{"compound": "InAl7N8", "space_group": "Cm", "system": "Mg on In's site, an ordered alloy, with the pure elements as reservoirs", "method": "HSE06", "remark": "not checked against measurements", "formation energy (EF = Eg/2) [eV]": -1.46, "thermodynamically stable charge state at EF = E_VBM + Eg/2 [e]": -1, "energy of formation for net charge 0 with the electron chemical potential at the VBM [eV]": 0.16, "energy of formation for net charge -1 with the electron chemical potential at the VBM [eV]": 0.81}
{"compound": "YAG garnet", "system": "gallium-on-aluminum substitution, Wyckoff 24d, CN = 4 (O), d_avg = 1.77 Å, μi = μi(elemental phase)", "method": "rev-vdW-DF2 with HSE06 band edges", "remark": "not checked against measurements", "formation energy (EF = Eg/2) [eV]": 2.95, "thermodynamically stable charge state at EF = E_VBM + Eg/2 [e]": 0.00}
{"compound": "CuAu-ordered GaAlAs2", "space_group": "P-4m2", "system": "interstitial Zn, an ordered alloy, with the pure elements as reservoirs", "method": "HSE06", "remark": "a lower state may be missing; not checked against measurements", "formation energy (EF = Eg/2) [eV]": 2.24, "thermodynamically stable charge state at EF = E_VBM + Eg/2 [e]": 2, "energy of formation for net charge +2 with the electron chemical potential at the VBM [eV]": 0.40, "energy of formation for net charge +1 with the electron chemical potential at the VBM [eV]": 1.49, "energy of formation for net charge 0 with the electron chemical potential at the VBM [eV]": 2.78}
{"compound": "cubic strontium titanate", "system": "phosphorus-on-strontium substitution, using elemental reference phases for the atomic chemical potentials", "method": "rev-vdW-DF2 with HSE06 band edges", "remark": "not checked against measurements", "formation energy (EF = Eg/2) [eV]": 2.76, "thermodynamically stable charge state at EF = E_VBM + Eg/2 [e]": 3}
{"compound": "sinoite (disilicon dinitride oxide)", "system": "fluorine at an interstitial site, using elemental reference phases for the atomic chemical potentials", "method": "r²SCAN with HSE06 band edges", "remark": "a lower state may be missing; not checked against measurements", "formation energy (EF = Eg/2) [eV]": -2.00, "thermodynamically stable charge state at EF = E_VBM + Eg/2 [e]": -1}
{"compound": "monoclinic HfO2", "space_group": "P21/c", "system": "Gd on Hf's site, with the pure elements as reservoirs", "method": "rev-vdW-DF2 with HSE06 band edges", "remark": "the guest's 4f shell is frozen; not checked against measurements", "formation energy (EF = Eg/2) [eV]": 1.26, "thermodynamically stable charge state at EF = E_VBM + Eg/2 [e]": -1}
{"compound": "rhombohedral Sb2Te3", "space_group": "R-3m", "system": "Cu on Sb's site, with the pure elements as reservoirs", "method": "rev-vdW-DF2 with HSE06 band edges", "remark": "an unsure finite-size correction; not checked against measurements", "formation energy (EF = Eg/2) [eV]": 0.21, "thermodynamically stable charge state at EF = E_VBM + Eg/2 [e]": -2}
{"compound": "diamond cubic Si", "space_group": "Fd-3m", "system": "F on Si's site, with the pure elements as reservoirs", "method": "rev-vdW-DF2 with HSE06 band edges", "remark": "not checked against measurements", "formation energy (EF = Eg/2) [eV]": -0.21, "thermodynamically stable charge state at EF = E_VBM + Eg/2 [e]": 1}
{"compound": "2H-tungsten diselenide", "system": "nitrogen at an interstitial site, using elemental reference phases for the atomic chemical potentials", "method": "r²SCAN+rVV10 with HSE06 band edges", "remark": "a lower state may be missing; not checked against measurements", "formation energy (EF = Eg/2) [eV]": 2.33, "thermodynamically stable charge state at EF = E_VBM + Eg/2 [e]": -1}
{"compound": "carbon (C)", "space_group": "No. 227", "system": "potassium at an interstitial site, using elemental reference phases for the atomic chemical potentials", "method": "HSE06", "remark": "a lower state may be missing; not converged with the cell's size; not checked against measurements", "formation energy (EF = Eg/2) [eV]": 28.07, "thermodynamically stable charge state at EF = E_VBM + Eg/2 [e]": 1, "energy of formation for net charge +1 with the electron chemical potential at the VBM [eV]": 25.42, "energy of formation for net charge 0 with the electron chemical potential at the VBM [eV]": 28.12}
{"compound": "zinc-blende GeSi", "system": "cerium-on-germanium substitution, using elemental reference phases for the atomic chemical potentials", "method": "rev-vdW-DF2 with HSE06 band edges", "remark": "not converged with the cell's size; not checked against measurements", "formation energy (EF = Eg/2) [eV]": 2.31, "thermodynamically stable charge state at EF = E_VBM + Eg/2 [e]": -1}
{"compound": "cristobalite-like germanium diselenide", "space_group": "No. 122", "system": "magnesium at an interstitial site, using elemental reference phases for the atomic chemical potentials", "method": "rev-vdW-DF2 with HSE06 band edges", "remark": "a lower state may be missing; not checked against measurements", "formation energy (EF = Eg/2) [eV]": -1.15, "thermodynamically stable charge state at EF = E_VBM + Eg/2 [e]": 2}
{"compound": "hafnium silicate (HfSiO4)", "space_group": "No. 141", "system": "niobium-on-hafnium substitution, using elemental reference phases for the atomic chemical potentials", "method": "r²SCAN with HSE06 band edges", "remark": "not checked against measurements", "formation energy (EF = Eg/2) [eV]": 3.54, "thermodynamically stable charge state at EF = E_VBM + Eg/2 [e]": 1}
{"compound": "2H-molybdenum disulfide", "system": "lead-on-molybdenum substitution, using elemental reference phases for the atomic chemical potentials", "method": "HSE06", "remark": "a hybrid suits this metal reservoir poorly; not checked against measurements", "formation energy (EF = Eg/2) [eV]": 6.71, "thermodynamically stable charge state at EF = E_VBM + Eg/2 [e]": -1, "energy of formation for net charge 0 with the electron chemical potential at the VBM [eV]": 7.06, "energy of formation for net charge -1 with the electron chemical potential at the VBM [eV]": 7.44, "energy of formation for net charge -2 with the electron chemical potential at the VBM [eV]": 8.41}
{"compound": "cubic boron nitride", "system": "zinc-on-boron substitution, using elemental reference phases for the atomic chemical potentials", "method": "HSE06", "remark": "not checked against measurements", "formation energy (EF = Eg/2) [eV]": 5.86, "thermodynamically stable charge state at EF = E_VBM + Eg/2 [e]": -1, "energy of formation for net charge -1 with the electron chemical potential at the VBM [eV]": 8.75}
{"compound": "α-Al2O3", "space_group": "R-3c", "system": "Ta on Al's site, with the pure elements as reservoirs", "method": "r²SCAN with HSE06 band edges", "remark": "not checked against measurements", "formation energy (EF = Eg/2) [eV]": 3.55, "thermodynamically stable charge state at EF = E_VBM + Eg/2 [e]": 2}
{"compound": "hexagonal lanthanum oxide", "space_group": "No. 164", "system": "aluminum at an interstitial site, using elemental reference phases for the atomic chemical potentials", "method": "rev-vdW-DF2 with HSE06 band edges", "remark": "a lower state may be missing; not checked against measurements", "formation energy (EF = Eg/2) [eV]": 0.14, "thermodynamically stable charge state at EF = E_VBM + Eg/2 [e]": 3}
{"compound": "ScAl7N8", "space_group": "Cm", "system": "interstitial W, an ordered alloy, with the pure elements as reservoirs", "method": "rev-vdW-DF2 with HSE06 band edges", "remark": "a lower state may be missing; not checked against measurements", "formation energy (EF = Eg/2) [eV]": 8.62, "thermodynamically stable charge state at EF = E_VBM + Eg/2 [e]": 2}
{"compound": "α-quartz silica", "space_group": "No. 154", "system": "sodium-on-silicon substitution, using elemental reference phases for the atomic chemical potentials", "method": "r²SCAN with HSE06 band edges + a polaron self-interaction correction", "remark": "not converged with the cell's size; not checked against measurements", "formation energy (EF = Eg/2) [eV]": 10.18, "thermodynamically stable charge state at EF = E_VBM + Eg/2 [e]": -2}
{"compound": "dysprosium oxide (Dy2O3)", "space_group": "No. 206", "system": "aluminum at an interstitial site, using elemental reference phases for the atomic chemical potentials", "method": "rev-vdW-DF2 with HSE06 band edges", "remark": "a lower state may be missing; an unsure finite-size correction; the guest's 4f shell is frozen; not checked against measurements", "formation energy (EF = Eg/2) [eV]": -0.30, "thermodynamically stable charge state at EF = E_VBM + Eg/2 [e]": 3}
{"compound": "trigonal lithium niobate", "system": "molybdenum-on-lithium substitution, using elemental reference phases for the atomic chemical potentials", "method": "r²SCAN with HSE06 band edges", "remark": "an unsure finite-size correction; not checked against measurements", "formation energy (EF = Eg/2) [eV]": -0.80, "thermodynamically stable charge state at EF = E_VBM + Eg/2 [e]": 5}
{"compound": "zinc-blende boron phosphide", "space_group": "No. 216", "system": "yttrium-on-boron substitution, using elemental reference phases for the atomic chemical potentials", "method": "HSE06", "remark": "a hybrid suits this metal reservoir poorly; not checked against measurements", "formation energy (EF = Eg/2) [eV]": 5.13, "thermodynamically stable charge state at EF = E_VBM + Eg/2 [e]": 0.00, "energy of formation for net charge +1 with the electron chemical potential at the VBM [eV]": 4.29, "energy of formation for net charge 0 with the electron chemical potential at the VBM [eV]": 5.13}
{"compound": "beta-MoSi2", "space_group": "P6222", "system": "interstitial N, with the pure elements as reservoirs", "method": "rev-vdW-DF2 with HSE06 band edges", "remark": "an unsure finite-size correction; a lower state may be missing; not checked against measurements", "formation energy (EF = Eg/2) [eV]": 2.56, "thermodynamically stable charge state at EF = E_VBM + Eg/2 [e]": -1}
{"compound": "anatase titanium dioxide", "system": "bromine-on-oxygen substitution, using elemental reference phases for the atomic chemical potentials", "method": "r²SCAN with HSE06 band edges", "remark": "not checked against measurements", "formation energy (EF = Eg/2) [eV]": 3.79, "thermodynamically stable charge state at EF = E_VBM + Eg/2 [e]": 1}